* (100)-oriented RuRh₃ surface (I4/mmm), 7.5 Å film: DFT (r2SCAN) theoretical electronic band gap 0.00 eV